DFT results

crystal	space group	functional	remark	result
Mg3Pd3Al	R-3m	r²SCAN	-	nearest neighbours (Mg–Pd) 2.67 Å; nearest neighbours (Pd–Al) 2.67 Å
Li2 Np1 S3	C2/m, #12	HSE	-	calculated least direct gap 2.54 eV
TiRhCuAl	F-43m	r²SCAN	-	volume 13.8 Å³/atom
C₆H₁₀Cl₂N₂	C2/c, #15	r2SCAN+rVV10	-	distance to the next valence band 0.00 eV
NiPt2	Pnma	r²SCAN	-	energy of formation -0.10 eV/atom
Sc4CuZn2Al	R-3m	r²SCAN	-	reflectance (450 nm) 47 %; reflectance (550 nm) 49 %; reflectance (633 nm) 51 %; reflectance (650 nm) 51 %
Hf2 In3 Zn3	Pmmm, #47	r²SCAN	-	field gradient Vzz (Hf) -2.86 ×10²¹ V/m²; field gradient's asymmetry (Hf) 0.43; quadrupole coupling size (Hf) 233 MHz; highest NQR line (Hf) 49.0 MHz
C₂H₃CuN₄S	P2₁/c, #14	r2SCAN+rVV10	-	hole mass (along c) 6.8 m_e; hole mass (along b) 19 m_e
CsCrSn2Br8	P-1	r2SCAN+U+rVV10	-	mean electron mass 2.90 m_e
As1 Hg1 Na3	P2₁/m, #11	r2SCAN+rVV10	-	hole mass (along b) 0.35 m_e; hole mass (at 4° from a) 0.72 m_e; hole mass (at 4° from the normal to the ab plane) 1.6 m_e
AuPaCl6	P-1	r2SCAN+rVV10	-	electrons per atom (filled shells, Au 5d) 9.6; band centre from the valence band top (filled shells, Au 5d) -1.60 eV; electrons per atom (filled shells, Pa 6d) 2.5; electrons per atom (filled shells, Pa 5f) 1.6; band centre from the valence band top (filled shells, Pa 5f) -1.67 eV; electrons per atom (filled shells, Cl 3p) 5.2
C₁₀H₁₆ClCuN₄S₂	C2/c, #15	r2SCAN+rVV10	-	electrons per atom (filled shells, N 2p) 3.0; band centre from the valence band top (filled shells, N 2p) -6.88 eV; electrons per atom (filled shells, H 1s) 0.6; band centre from the valence band top (filled shells, H 1s) -6.73 eV; electrons per atom (filled shells, Cu 3d) 9.8; band centre from the valence band top (filled shells, Cu 3d) -0.90 eV
Er1 Ho2 Li3 Se6	C2/m, #12	r2SCAN shifted to the HSE06 gap	-	refractive index at long wavelengths 2.46; electronic permittivity 6.07; refractive index at 589 nm 2.63; birefringence at long wavelengths 0.109; birefringence at 589 nm 0.149; onset of direct absorption at 1 per μm 3.58 eV
Sr4Pd4Si	P42/n	r²SCAN	-	resistivity times mean free path along worst axis 32.4 ×10⁻¹⁶ Ω m²
Co2 Mg1 Na3 O6	C2, #5	r2SCAN+U	-	mean electron mass 6.60 m_e
La1 Ru1 Zn4	Pmma, #51	r²SCAN	-	unscreened plasma energy of free electrons 3.71 eV; least unscreened plasma energy over polarisations 2.88 eV; lowest plasmon 13.08 eV; plasmonic quality −ε1/ε2 at 633 nm 0.21; sunlight absorbed by an opaque piece 41 %; daylight through a 10 nm film 31 %
Au9InSn2	P-1	r²SCAN	-	mean Bader charge (Au) -0.26 e; mean Bader charge (In) 0.91 e; mean Bader charge (Sn) 0.71 e
B2 Ge4 Ni9	I4̄2m, #121	r²SCAN	-	unscreened plasma energy of free electrons 3.03 eV; least unscreened plasma energy over polarisations 2.41 eV; lowest plasmon 20.13 eV; plasmonic quality −ε1/ε2 at 633 nm 0.13; sunlight absorbed by an opaque piece 44 %; daylight through a 10 nm film 26 %
ordered YPt₂Ge₁.₅Si₀.₅	P4̄m2, #115	r²SCAN	-	width of hyperbolic range 0.00 eV; mean interband ε2 from 800 to 2500 nm 26
Cr1 O7 P2 Tl1	P2₁/c, #14	r2SCAN+U	-	electrons per atom (filled shells, P 3p) 1.1; band centre from the valence band top (filled shells, P 3p) -5.89 eV; electrons per atom (filled shells, O 2p) 5.0; band centre from the valence band top (filled shells, O 2p) -3.54 eV
Ca5 In1 Sn4	P4/mmm, #123	r²SCAN	-	electrons per atom (filled shells, In 5s) 1.5; band centre from the Fermi level (filled shells, In 5s) -5.11 eV; electrons per atom (filled shells, In 5p) 2.8; band centre from the Fermi level (filled shells, In 5p) -1.47 eV; electrons per atom (filled shells, Sn 5s) 1.7; band centre from the Fermi level (filled shells, Sn 5s) -7.15 eV
Bi2 Cs2 Gd2 S1	I4/mmm, #139	r2SCAN+rVV10	-	sizes of spin moments (with spin-orbit coupling, Gd) 6.98 μB; net spin moment (with spin-orbit coupling) 13.98 μB per formula unit
Cu1 Fe2 O8 Sr3	Pmm2, #25	HSE	-	sizes of the largest moments within atomic spheres (Fe) 3.55 μB; sizes of the largest moments within atomic spheres (Cu) 0.42 μB
Ag1 Br5 Pu1	C2/c, #15	HSE	-	calculated least direct gap 1.30 eV
Sr2FeHfO6	P4/mmm	r2SCAN+U	metallic, and in good metals electrons carry most of the heat	bulk over shear modulus 1.63; longitudinal sound speed 6.80 km/s; transverse sound speed 3.95 km/s; mean sound speed 4.38 km/s; Debye temperature 558 K; minimum lattice thermal conductivity 1.5 W/(m K)
eta-Mn3N2	I4/mmm	r²SCAN	-	states at the Fermi level per eV per atom of its element (Mn 3d) 0.33; states at the Fermi level per eV per atom of its element (N 2p) 0.11
Al1 Ga1 Pd1	I4mm, #107	r²SCAN	-	reflectance (450 nm) 56 %; reflectance (550 nm) 55 %; reflectance (633 nm) 57 %; reflectance (650 nm) 58 %
O7 S1 Te1 Th1	P2₁/c, #14	r²SCAN	-	electrons per atom (filled shells, Th 6d) 1.3; band centre from the valence band top (filled shells, Th 6d) -3.61 eV; electrons per atom (filled shells, Th 5f) 0.6; band centre from the valence band top (filled shells, Th 5f) -2.12 eV; electrons per atom (filled shells, Te 5s) 1.4; band centre from the valence band top (filled shells, Te 5s) -7.62 eV
Ag2 La1 Mg2	I4/mmm, #139	r²SCAN	-	permittivity at 633 nm (ε1) -11; permittivity at 633 nm (ε2) 12
Sb1 Se4 Sn1	C2/m, #12	r2SCAN+rVV10	-	states at the Fermi level 0.32 per eV per atom
La5Sn2C2	Pbam	r²SCAN	-	largest spin moment within a sphere 0.17 μB; best other order less best altermagnet -6.6 meV per magnetic atom
Ba1 F6 K1 Sc1	P3̄1c, #163	r2SCAN shifted to the HSE06 gap	-	refractive index at long wavelengths 1.43; electronic permittivity 2.05; refractive index at 589 nm 1.44; birefringence at long wavelengths 0.013; birefringence at 589 nm 0.013; Abbe number 84